{"compound": "PdNi3", "space_group": "#65", "method": "LAK", "DOS near EF (about ±0.2 eV) [states/eV per atom]": 0.536, "average vF [10⁵ m/s]": 4.409, "spin polarization around the Fermi energy [%]": -51.15, "largest atomic spin magnetic moment [μB]": 0.970}
{"compound": "Ba2GaTaO6", "space_group": "P4/mmm", "system": "+1.2% biaxial strain in the (100) plane", "method": "GGA-PBEsol", "remark": "doubtful", "first-shell Ga bond distance (max.) [Å]": 2.157}
{"compound": "TiNbC2", "space_group": "#123", "method": "PET-MAD-S 1.6 (machine-learned potential)", "V/N [Å^3/atom]": 10.8}
{"compound": "ZrCu2Cd", "space_group": "#225", "method": "GGA-PBE", "elastic stiffness coefficient c44 [GPa]": 73.31, "Poisson's ratio (Voigt–Reuss–Hill average)": 0.308, "polycrystalline longitudinal sound velocity [km/s]": 4.675, "polycrystalline shear wave velocity [km/s]": 2.463, "Debye temperature derived from elastic moduli [K]": 322.6}
{"compound": "gamma-ZrH", "method": "LDA (VWN)", "DOS near EF (about ±0.2 eV) [states/eV per atom]": 0.558}
{"compound": "InGa2AlSb4", "space_group": "Pm", "method": "PET-OMAD-S (machine-learned potential)", "GH [GPa]": 25.48, "Young's modulus (Voigt–Reuss–Hill average) [GPa]": 64.98, "Poisson's ratio (Voigt–Reuss–Hill average)": 0.275, "Vickers hardness (empirical model) [GPa]": 3.847, "polycrystalline longitudinal sound velocity [km/s]": 3.940, "polycrystalline shear wave velocity [km/s]": 2.194}
{"compound": "In6Sb5N", "space_group": "#157", "system": "under biaxial strain of -1.2% in the (0001) plane", "method": "r²SCAN", "DOS near EF (about ±0.4 eV) [states/eV per atom]": 0.071, "ΔE vs. the undeformed cell [meV atom⁻¹]": 3.292, "average of the two in-plane principal stresses (tension taken as positive) [GPa]": -1.376}
{"compound": "TaNbO5", "space_group": "#10", "system": "shear strain of +0.75% between the [001] and [010] directions", "method": "GGA-PBEsol", "remark": "doubtful: the cells may differ in a second way, such as a distortion that only some of them made, so their differences needn't come from the stated change", "theoretical bandgap energy [eV]": 1.85}
{"compound": "Y3In5N8", "space_group": "Cmm2", "method": "PET-MAD-S 1.6+D3(BJ) (machine-learned potential)", "formation enthalpy [eV atom⁻¹]": -0.80}
{"compound": "LiFe2ZnAs2", "space_group": "#99", "system": "uniaxially strained by +2% along [001], zero transverse strain", "method": "SCAN", "DOS near EF (about ±0.2 eV) [states/eV per atom]": 0.508}
{"compound": "GeSi2O6", "space_group": "C2", "method": "HSE", "theoretical min. direct gap [eV]": 6.691}
{"compound": "AlTaO4", "space_group": "P-1", "system": "P-1 order with 53% unlike pairs", "method": "GGA-PBE", "relative energy vs. C2/m ordering [meV atom⁻¹]": 47.59}